DFT results

La6SeS5 (C2/m)
functional: r2SCAN+rVV10
bulk modulus K: 85 GPa

intermetallic Ca₂Pt₄ZnSn₃ (P4̄m2, tetragonal)
functional: r²SCAN
intensity reflection coefficient at 450 nm: 46 %
intensity reflection coefficient at 550 nm: 58 %
intensity reflection coefficient at 633 nm: 65 %
intensity reflection coefficient at 650 nm: 68 %

GaRhSe3 (Pnma)
functional: r2SCAN+rVV10
splitting of the top two valence bands: 0.00 eV

As2 Ge1 Te3 Y6 (C2/m, monoclinic)
functional: r2SCAN+rVV10
tellurium 5p band centre (filled states only, Fermi level at zero): -4.06 eV

intermetallic TiNiCu₂ (F4̄3m, cubic)
functional: r²SCAN
imaginary part of the interband dielectric function at 3 eV: 17
imaginary part of the interband dielectric function at 5 eV: 7.6

intermetallic HfNiRuAl (F4̄3m, cubic)
functional: r²SCAN
ε′(633 nm): 5.2
imaginary permittivity ε″ at 633 nm: 14

PdS2Cl6 (P-1)
functional: r2SCAN+rVV10 shifted to the HSE06 gap
n(0): 2.12
high-frequency relative permittivity: 4.50
refractive index at a wavelength of 589 nm: 2.24
double refraction at long wavelengths: 0.329
refractive-index anisotropy at 589 nm: 0.380
Abbe no.: 11

sodium tungsten fluoride Na₃WF₈ (C2/c, monoclinic)
functional: HSE06
theoretical smallest direct band-gap energy E_g,dir: 3.85 eV